We ran optB88-vdW//rev-vdW-DF2 on the reaction chd* → cyclo[CH2CHCHCHCHCH]* + H* on Rh(111) precovered with 1.9 (Cp) per nm² (1.57 nm² cell, chd: 1,3-cyclohexadiene) (remark: the same calculation in rev-vdW-DF2 missed its lab check on clean surfaces' barriers; the clean surface's cell may differ in width; the clean surface's value is doubtful) and found that its change in apparent activation energy relative to the clean surface, both measured from the gas phase is 0.32 eV.

We ran r²SCAN+rVV10//rev-vdW-DF2 on the reaction SiH3N(CH3)2* → N(CH3)2* + SiH3* on Ni-terminated δ-Ni2Si(100) (axes b < a < c) precovered with 13.4 Si per nm² (slab area 1.05 × 10⁻¹⁴ cm² per cell) (remark: the same calculation in rev-vdW-DF2 missed its lab check on clean surfaces' barriers; the surface itself rearranges; it binds differently on the clean surface) and found that its change in apparent activation energy relative to the clean surface, both measured from the gas phase is 0.87 eV.

We ran r²SCAN+rVV10//rev-vdW-DF2 on the reaction Ru(acac)2(CO)2* → Ru(acac)(CO)2* + acac* on Ru(10-15) precovered with 1.2 acac per nm² (1.69 nm² cell, acac: acetylacetonate) (remark: the same calculation in rev-vdW-DF2 missed its lab check on clean surfaces' barriers; the clean surface was searched harder than the layer; DFT didn't follow the whole path; it binds differently on the clean surface; the clean surface's value is doubtful) and found that its change in apparent activation energy relative to the clean surface, both measured from the gas phase is 0.97 eV.

When TaCl5* → TaCl4* + Cl* on I-precovered, Al-terminated Al3Ta(110) (4.3 I/nm²) (slab area 1.4 × 10⁻¹⁴ cm² per cell) is calculated with rev-vdW-DF2 (remark: this method missed its lab check on clean surfaces' barriers; it binds differently on the clean surface), the change in apparent activation energy relative to the clean surface, both measured from the gas phase is 1.82 eV.

We ran r²SCAN+rVV10//rev-vdW-DF2 on the reaction CO* → C* + O* on Mo(110) precovered with 2.3 acac per nm² (1.75 nm² cell, acac: acetylacetonate) (remark: the same calculation in rev-vdW-DF2 missed its lab check on clean surfaces' barriers; the layer has a lower arrangement that the search missed; the clean surface's cell may differ in width) and found that its change in apparent activation energy relative to the clean surface, both measured from the gas phase is -0.11 eV.

We ran optB88-vdW//rev-vdW-DF2 on the reaction (CH3)3CNH2* → CH3C(CH2)(CH3)NH2* + H* on Ir(111) precovered with 7.8 NH per nm² (1.03 nm² cell) (remark: the same calculation in rev-vdW-DF2 missed its lab check on clean surfaces' barriers; the layer has a lower arrangement that the search missed; the barrier may be too high, as the path starts above the reactants' lowest state; the layer rearranges into a higher form than its reference, and a lower one may exist; it binds differently on the clean surface) and found that its change in apparent activation energy relative to the clean surface, both measured from the gas phase is 1.86 eV.

When the Si2Cl6* → 2 SiCl3* step on the Ni/Si-terminated NiSi(111) surface at a precoverage of 1.7 CH2CHCH2 per nm² (slab area 1.16 × 10⁻¹⁴ cm² per cell) is calculated with RPBE//rev-vdW-DF2 (remark: the layer rearranges into a higher form than its reference, and a lower one may exist; DFT didn't follow the whole path; the clean surface's value is doubtful; it binds differently on the clean surface), the change in apparent activation energy relative to the clean surface, both measured from the gas phase is 1.06 eV.

We ran RPBE//rev-vdW-DF2 on SiH3CH3(ads) → SiH2CH3(ads) + H(ads) on Si-terminated RhSi(011), MnP structure with axes b < a < c, at an F precoverage of 10.1 nm⁻² (slab area 1.58 × 10⁻¹⁴ cm² per cell) (remark: the layer has a lower arrangement that the search missed; the surface itself rearranges; counts from the reactant's rearranged layer; may include a further rebuilding of the surface; the barrier may be too low, as DFT didn't follow the whole path; it binds differently on the clean surface) and found that its change in apparent activation energy relative to the clean surface, both measured from the gas phase is 0.23 eV.

We ran rev-vdW-DF2 on the reaction SiH3N(CH3)2* → SiH2N(CH3)2* + H* on Si-terminated tetragonal MoSi2(112) precovered with 8.1 Cl per nm² (1.24 nm² cell) (remark: this method missed its lab check on clean surfaces' barriers; the layer has a lower arrangement that the search missed; the saddle has no imaginary mode on a rigid slab; the surface itself rearranges; may include a further rebuilding of the surface; it binds differently on the clean surface) and found that its change in apparent activation energy relative to the clean surface, both measured from the gas phase is 1.85 eV.

We ran RPBE//rev-vdW-DF2 on the reaction Si2H6* + F* → SiH3SiH2* + HF* on Si-terminated IrSi(011) (axes b < a < c) precovered with 5.1 F per nm² (1.57 nm² cell) (remark: the barrier may be too high, as the path starts above the reactants' lowest state; the saddle has no imaginary mode on a rigid slab; the clean surface's value is doubtful; DFT didn't follow the whole path) and found that its change in apparent activation energy relative to the clean surface, both measured from the gas phase is 2.07 eV.

When the reaction AlI3* → AlI2* + I* on Al-terminated θ-CuAl2(001) precovered with 2.2 Me-amd per nm² (1.83 nm² cell, Me-amd: N,N'-dimethylacetamidinate) is calculated with RPBE//rev-vdW-DF2 (remark: the layer has a lower arrangement that the search missed; the layer rearranges into a higher form than its reference, and a lower one may exist; the clean surface's value is doubtful; the clean surface's cell may differ in width), the change in apparent activation energy relative to the clean surface, both measured from the gas phase is 1.02 eV.

We ran r²SCAN+rVV10//rev-vdW-DF2 on the reaction SiH3N(CH3)2* → SiH2N(CH3)2* + H* on Si-terminated TaSi2(10-12) precovered with 7.9 Cl per nm² (1.53 nm² cell) (remark: the same calculation in rev-vdW-DF2 missed its lab check on clean surfaces' barriers; the layer has a lower arrangement that the search missed; the surface itself rearranges; the layer rearranges into a higher form than its reference, and a lower one may exist; may include a further rebuilding of the surface) and found that its change in apparent activation energy relative to the clean surface, both measured from the gas phase is 1.19 eV.

When Si3H8(ads) → SiH3SiH2(ads) + SiH3(ads) on Mo3Si(110) (Si termination, Cl precoverage 8.9 nm⁻²) (slab area 1.35 × 10⁻¹⁴ cm² per cell) is calculated with rev-vdW-DF2 (remark: this method missed its lab check on clean surfaces' barriers; the layer rearranges into a higher form than its reference, and a lower one may exist; DFT didn't follow the whole path; it binds differently on the clean surface), the change in apparent activation energy relative to the clean surface, both measured from the gas phase is 3.51 eV.

When the reaction SiH3CH3* → CH3* + SiH3* on Si-terminated PtSi(011) (axes b < a < c) precovered with 5.1 F per nm² (slab area 1.58 × 10⁻¹⁴ cm² per cell) is calculated with optB88-vdW//rev-vdW-DF2 (remark: the same calculation in rev-vdW-DF2 missed its lab check on clean surfaces' barriers; it binds differently on the clean surface), the change in apparent activation energy relative to the clean surface, both measured from the gas phase is 0.71 eV.

We ran r²SCAN+rVV10//rev-vdW-DF2 on the reaction Ni(EtCp)2* → Ni(EtCp)* + (EtCp)* on Al/Ni-terminated NiAl(110) precovered with 12.2 Al per nm² (slab area 1.64 × 10⁻¹⁴ cm² per cell) (remark: the same calculation in rev-vdW-DF2 missed its lab check on clean surfaces' barriers; DFT didn't follow the whole path; it binds differently on the clean surface; the clean surface's value is doubtful) and found that its change in apparent activation energy relative to the clean surface, both measured from the gas phase is -0.55 eV.

When the reaction Co(Me-amd)2* → Co(CH3NC(CH2)NCH3)(Me-amd)* + H* on Si-terminated CoSi2(111) precovered with 6.1 Co per nm² (1.49 nm² cell, Me-amd: N,N'-dimethylacetamidinate) is calculated with r²SCAN+rVV10//rev-vdW-DF2 (remark: the same calculation in rev-vdW-DF2 missed its lab check on clean surfaces' barriers; may include the slab's own magnetism; the program warned about an electronic state; the clean surface was searched harder than the layer; may be bound too weakly, as this method favours another spin; it binds differently on the clean surface), the change in apparent activation energy relative to the clean surface, both measured from the gas phase is 0.38 eV.

We ran r²SCAN+rVV10//rev-vdW-DF2 on the splitting of surface-bound Si2H6 into surface-bound SiH3SiH2 and H on the Co/Si-terminated (100) face of CoSi already carrying 13.7 adsorbed silicon atoms per square nanometer (slab area 1.17 × 10⁻¹⁴ cm² per cell) (remark: the same calculation in rev-vdW-DF2 missed its lab check on clean surfaces' barriers; the slab's lower magnetic state isn't used; it binds differently on the clean surface) and found that its change in apparent activation energy relative to the clean surface, both measured from the gas phase is 2.56 eV.

When the reaction Ru(acac)2(CO)2* → Ru(acac)2(CO)* + CO* on Al-terminated RuAl(100) precovered with 11.2 H per nm² (1.61 nm² cell, acac: acetylacetonate) is calculated with rev-vdW-DF2 (remark: this method missed its lab check on clean surfaces' barriers; it binds differently on the clean surface), the change in apparent activation energy relative to the clean surface, both measured from the gas phase is -1.94 eV.

We ran optB88-vdW//rev-vdW-DF2 on the decomposition of Al(CH3)2Cl* to Al(CH3)Cl* + CH3* on Br-covered Al/Sc-terminated Al3Sc(111) at 7.7 Br/nm² (slab area 1.16 × 10⁻¹⁴ cm² per cell) (remark: the same calculation in rev-vdW-DF2 missed its lab check on clean surfaces' barriers; it binds differently on the clean surface) and found that its change in apparent activation energy relative to the clean surface, both measured from the gas phase is 2.31 eV.

When the dissociation of adsorbed SiH3CH3 into adsorbed SiH2CH3 and H on F-covered, Si-terminated tetragonal WSi2(112) (16.9 F nm⁻²) (slab area 1.24 × 10⁻¹⁴ cm² per cell) is calculated with RPBE//rev-vdW-DF2 (remark: the layer has a lower arrangement that the search missed; the surface itself rearranges; counts from the reactant's rearranged layer; the top may be too high, as its layer is in a higher form than the reactant's; may include a further rebuilding of the surface; it binds differently on the clean surface), the change in apparent activation energy relative to the clean surface, both measured from the gas phase is 1.95 eV.